| Compound | Symmetry | Case | Theory | Result |
|---|---|---|---|---|
| cristobalite-like GeSe2 | I-42d | - | r2SCAN+rVV10 | bulk elastic modulus 23 GPa |
| L12 Pd3Sn | Pm-3m | start: r²SCAN | G0W0@r2SCAN | G0W0 quasiparticle weight at the Fermi level (r2SCAN starting point) 0.70; G0W0 band narrowing at the Fermi level (r2SCAN starting point) 3 %; G0W0 occupied bandwidth (r2SCAN starting point) 6.60 eV |
| Li₃Mn₂Cl₈ | P2/c | double counting: following, bands: r2scan, kelvin: 600, wavelength: 633 | r2SCAN+DMFT at 600 K with no U on the anions | calculated paramagnetic bandgap Eg in the dynamical mean-field theory optics calculation 1.2 eV; DMFT reflectance at 633 nm 9 %; α(633 nm) from DMFT 0.3 per μm; photon energy at which an insulator's DMFT absorption coefficient reaches 5 μm⁻¹ 3.0 eV; α_sol (200 nm insulator film, DMFT) 12 % |
| Ag₂CuFeO₄ | P2/m | temperature: 300, grain: 1 | r2SCAN+U | relative weight of four-phonon processes in the scattering of heat-conducting phonons at 300 K (r2SCAN+U Boltzmann transport) 18.0 %; thermal-conductivity-weighted median phonon mean free path Λ50 at 300 K (Boltzmann transport, r2SCAN with Hubbard U) 47.7 nm |
| Y₃Pd₂₀P₆ | Fm3̄m | - | r2SCAN | shear elastic modulus 39 GPa; Young's modulus E 109 GPa |
| NbSiSb | P4/nmm | - | the Boltzmann equation for a metal (r2SCAN, scaled by Ziman's formula, with PBEsol's spin-orbit correction) | phonon-limited resistivity at 77 K from the Ziman formula (r2SCAN, including any spin-orbit correction) 2.63 micro-ohm cm |
| barium triselenide | P4̄2₁m | - | HSE06 | net magnetic moment μ 0.00 μ_B/atom |
| Er₅HgTl₃ (0001) surface | P6₃/mcm | - | r2SCAN | surface energy per unit area 1.14 J/m^2 |
| GaCrTeO₆ | P4₂nm | temperature: 300 | Boltzmann equation in PBEsol | mean frequency-normalised phonon broadening at 300 K from Boltzmann transport with the PBEsol functional 0.93 %; κC/(κP + κC) at T = 300 K (PBEsol phonon BTE) 1.60 % |
| Hg₃In₄S (201) surface | Cmmm | - | r2SCAN+rVV10 | surface energy per unit area 0.46 J/m^2 |
| SrMg₂Bi₂ | P3̄m1 | - | r2SCAN+rVV10 | shear elastic modulus 26 GPa; Young's modulus E 64 GPa |
| TaNiGe | Pnma | - | r2SCAN, from the optical spectrum | plasma frequency of the Drude term 2.92 eV |